DFT results

At the TASK level, O vacancy with added H near the amorphous ZrO$_{2}$/amorphous Al$_{2}$O$_{3}$ interface (d$_{int}$ = 1.9 Å (in a-Al$_{2}$O$_{3}$, from interface #1)) (remark: one site in one model; a metastable level in HSE06; the passivant doesn't stay bonded at the defect; the same calculation in HSE06 missed its lab check) shows a thermodynamic charge-state transition energy (+2/+1) measured from the valence band top of amorphous ZrO$_{2}$ of 0.79 eV.

At the DD-r²SCAN level, hafnium-site antimony (SbHf) in hafnon (HfSiO$_{4}$) (μ$_{tot}$(q = -3) = 0 μB, μ$_{tot}$(q = -4) = 1 μB) (remark: one charge is never the lowest (negative U); such values missed their lab check) shows a FWHM at 0 K of the luminescence from hole capture by a centre of charge -4 of 0.58 eV.

At the PBEsol on HSE06 geometries level, zirconium-site osmium (OsZr) in monoclinic ZrO$_{2}$ (P2$_{1}$/c) (charge 0, spin 1, about C1 symmetry, nucleus: Zr with 7 O at 2.05 to 2.26 Å, 3.19 Å from the atom with the most spin) (remark: hardly checked against measurements for such a metal; the isotropic part is numerically unsure by about 3 MHz; the isotropic part lacks core polarization) shows an a$_{iso}$(⁹¹Zr) of -12.0 MHz.

At the rev-vdW-DF2 level, the band of the Si-H stretch of SiH bonded to two Cl and Si (one mode per cell) at the reacting site after the step SiH2Cl2(g) → SiHCl2* + H* (at an adatom and the nearest rest atom (bare Si and bare Si)) on clean Si(111)-2×2 with adatoms (1.5 nm² supercell) (remark: the product may have lower forms) shows a harmonic frequency of 2146 cm^-1.

According to PW6B95-D3(BJ)//ωB97X-D3(BJ), the gas-phase ligand-exchange reaction Ti(CH$_{3}$)Cl$_{3}$ + SiH(CH$_{3}$)$_{3}$ → TiHCl$_{3}$ + Si(CH$_{3}$)$_{4}$ (remark: not checked against measurements) has an enthalpy of activation at 298 K (singlet pathway, from separated reactants) of 106.1 kJ/mol.

According to r2SCAN, the vacancy-titanium pair (VIn–TiIn) in bixbyite In$_{2}$O$_{3}$ (Ia$\bar{3}$) (charge state -2, on the In site with 6 O neighbors at 2.18 Å and the In site with 6 O neighbors at 2.13–2.23 Å) (remark: such values missed their lab check) has an O 1s binding energy shift from the defect-free crystal in the initial-state approximation, for one atom 1.5 Å from the defect centre (lower value of 2 site types at this distance) of -1.05 eV, an initial-state O 1s core-level binding energy shift relative to the pristine crystal for an atom 1.5 Å from the defect center (higher value of 2 inequivalent site types at that distance) of -0.79 eV, an initial-state O 1s core-level binding energy shift relative to pristine bulk for an atom 2.8 Å from the defect center (3rd highest value among 3 inequivalent site types at that distance) of -1.45 eV, an initial-state ΔE$_{B}$(O 1s) w.r.t. perfect crystal (one atom at r = 2.8 Å from defect center, 2nd highest value of 3 site types at this r) of -0.74 eV, an initial-state O 1s BE shift vs. pristine bulk (one atom at 2.8 Å from the defect center, highest-valued of 3 distinct environments there) of -0.60 eV and an initial-state shift in O 1s core-electron binding energy (ΔCEBE) from its perfect-crystal value, for a single atom 3.0 Å from the defect center of -1.49 eV.

At the ωB97M-V/SMD//B3LYP-D4 level, the aqueous cleavage of the Si-O bond of SiF-O at a bridgehead of the cage Si(OSiH2O)3SiH (a cluster model of SiO2) by H3PO4 (3 further explicit waters, etchant at 1 mol/L, associative path) (remark: this method missed its lab check) shows a ΔG of the reactant complex vs. separated reactants (25 °C) of 32.5 kJ/mol, a Gibbs free energy of the first transition state (Si-O bond formation) relative to the separated reactants at 25 °C of 59.8 kJ/mol, a free energy ΔG of the reaction intermediate referenced to infinitely separated reactants (adduct, 25 °C) of 47.6 kJ/mol, a ΔG$_{TS2}$ (Si-O breaking + H transfer, T = 25 °C, relative to the free reactants) of 61.3 kJ/mol and a ΔG$_{PC}$ relative to isolated reactants (T = 25 °C) of 16.9 kJ/mol.

At the r2SCAN level, w-AlN with 6.25% Zr and 2.08% compensating vacancies on the cation sublattice ((0001)-oriented film at 0% biaxial strain, single Al$_{44}$Zr$_{3}$N$_{48}$ special quasirandom structure, lowest unconstrained polarization-switching path found for 48 formula units) (remark: not checked against measurements) shows a ferroelectric switching barrier of 78.4 meV per formula unit.